Calculated properties

Within r2SCAN, a Ga atom (bonded to 4 O; 3.42 Å from the defect) at an O vacancy holding one H (charge +1; as H on metal; the missing O was bonded to 2 In, 1 Ga and 1 Zn; nearest metals In at 2.1 Å, Zn at 2.2 Å, Ga at 2.2 Å, In at 2.8 Å and Ga at 3.3 Å) in amorphous InGaZnO4 (cooled at 3 K/ps) (remark: such values missed their lab check; a learned potential made the glass; includes a lasting rearrangement of the glass) is found to have a C_Q (e²qQ/h) of ⁷¹Ga of 11.8 MHz and a η (EFG) of 0.83.